- GaAl2As3 (P3m1): HSE06@PBE computed electronic band gap 1.87 eV
- ordered GeS0.5Te0.5 (R3m), (0001)-plane biaxial strain: -0.5%: LDA computed electronic band gap 0.46 eV